Sn₇La₃ (Cmmm, #65) by r2SCAN → interband ε2 (3 eV) 14, interband ε2 (5 eV) 7.3
Al₄IrNiSc₂ (Amm2, #38) by r2SCAN → interband ε2 (3 eV) 13, interband ε2 (5 eV) 9.7
Ga₆Zr₁₀N (P3̄1m, #162) by r2SCAN → interband ε2 (3 eV) 14, interband ε2 (5 eV) 9.6
AlY₄Te₃ (Cmmm, #65) by r2SCAN+rVV10 → interband ε2 (0.5 eV) 17, interband ε2 (0.75 eV) 18, interband ε2 (1 eV) 18, interband ε2 (1.25 eV) 14, interband ε2 (1.5 eV) 11, interband ε2 (2 eV) 7.5
V5FeRu4 (P4/mmm) by r2SCAN → interband ε2 (3 eV) 32, interband ε2 (5 eV) 12
NbAuAl (P-6m2) by r2SCAN → interband ε2 (3 eV) 10, interband ε2 (5 eV) 13
Ir₂NiY₂ (C2/c, #15) by r2SCAN → interband ε2 (0.5 eV) 65, interband ε2 (0.75 eV) 51, interband ε2 (1 eV) 37, interband ε2 (1.25 eV) 34, interband ε2 (1.5 eV) 30, interband ε2 (2 eV) 19
Tb2CuGe6 (Amm2) by r2SCAN → interband ε2 (3 eV) 16, interband ε2 (5 eV) 8.6